When the reaction Ru(CH3)Cp(CO)2* → Ru(CH3)(CO)2* + (Cp)* on Ru(0001) precovered with 10.1 H per nm² (1.59 nm² cell) is calculated with RPBE//rev-vdW-DF2 (remark: the search may have missed a lower arrangement of the layer; DFT didn't follow the whole path), the activation barrier from the adsorbed reactant is 1.02 eV and the energy of the transition state relative to the gas-phase reactant is 0.97 eV.
We ran rev-vdW-DF2 on SiF3* → SiF2* + F* on Rh(100) (remark: this method missed its lab check) and found that its activation barrier from the adsorbed reactant is 1.13 eV.
We ran RPBE//rev-vdW-DF2 on the reaction H2O* → OH* + H* on Ir(211) precovered with 1.6 acac per nm² (1.82 nm² cell, acac: acetylacetonate) (remark: the layer rearranges into a lower form than its reference; the layer has a lower arrangement that the search missed; counts from the reactant's rearranged layer; the top may be too high, as its layer is in a higher form than the reactant's; the search may have missed a lower arrangement of the layer) and found that its activation barrier from the adsorbed reactant is 1.05 eV.
When the reaction (CH3)2NNH2* → CH3N(CH2)NH2* + H* on Mo(110) precovered with 1.7 PhEt per nm² (1.75 nm² cell, PhEt: ethylbenzene) is calculated with r2SCAN+rVV10//rev-vdW-DF2 (remark: the same calculation in rev-vdW-DF2 missed its lab check on clean surfaces' barriers; the search may have missed a lower arrangement of the layer), the activation barrier from the adsorbed reactant is 0.35 eV.
When NH2* → NH* + H* on Al/Cu-terminated θ-CuAl2(101) is calculated with optB88-vdW//rev-vdW-DF2 (remark: the same calculation in rev-vdW-DF2 missed its lab check), the activation barrier from the adsorbed reactant is 1.40 eV.
When the reaction Ti(HN(CH3)2)CpN* → TiCpN* + HN(CH3)2* on N/Ti-terminated TiN(100) is calculated with r2SCAN+rVV10//rev-vdW-DF2 (remark: the same calculation in rev-vdW-DF2 missed its lab check), the activation barrier from the adsorbed reactant is 1.10 eV.
We ran r2SCAN+rVV10//rev-vdW-DF2 on Hf(NH3)I2(ads) → HfI2(ads) + NH3(ads) on mixed-terminated (Hf/N) HfN(100) (remark: the same calculation in rev-vdW-DF2 missed its lab check) and found that its activation barrier from the adsorbed reactant is 0.70 eV.
We ran RPBE//rev-vdW-DF2 on CH3CC* → CH2CC* + H* on η2-CuAl(001) (Al/Cu-terminated, axis convention b < c < a) and found that its activation barrier from the adsorbed reactant is 1.76 eV.
When the surface dissociation step SiF2I2* + * → SiF2I* + I* on Co/Si-terminated CoSi2(110) is calculated with RPBE//rev-vdW-DF2 (remark: the reactant is unbound in this method, so this means little), the activation barrier from the adsorbed reactant is 0.23 eV.
When the reaction SiH3N(CH3)2* → N(CH3)2* + SiH3* on Ni/Si-terminated NiSi(111) precovered with 1.3 iPr-amd per nm² (1.54 nm² cell, iPr-amd: N,N'-diisopropylacetamidinate) is calculated with optB88-vdW//rev-vdW-DF2 (remark: the same calculation in rev-vdW-DF2 missed its lab check on clean surfaces' barriers; an adsorbed state may be short-lived; only an estimate, as no saddle converged), the activation barrier from the adsorbed reactant is 0.23 eV.
When the reaction Ni(acac)2* → Ni(CH3C(O)CC(CH3)O)(acac)* + H* on Al/Ni-terminated NiAl(110) precovered with 1.2 acac per nm² (1.64 nm² cell, acac: acetylacetonate) is calculated with optB88-vdW//rev-vdW-DF2 (remark: the same calculation in rev-vdW-DF2 missed its lab check on clean surfaces' barriers; the barrier may be far too high, as the path may not begin at the reactant's lowest pose), the activation barrier from the adsorbed reactant is 2.06 eV.
When the reaction MoF6* → MoF5* + F* on Si-terminated Mo3Si(110) precovered with 5.2 I per nm² (1.35 nm² cell) is calculated with r2SCAN+rVV10//rev-vdW-DF2 (remark: the same calculation in rev-vdW-DF2 missed its lab check on clean surfaces' barriers), the activation barrier from the adsorbed reactant is 0.43 eV.